Calculated properties

* HCOOH adsorbed on the Ru(10-15) surface with 1.8 preadsorbed EtCp ligands per nm², 1.69 nm² cell: rev-vdW-DF2 (remark: this method missed its lab check on clean surfaces; an adsorbed state may be short-lived) adsorbate binding energy (negative = attractive) -1.32 eV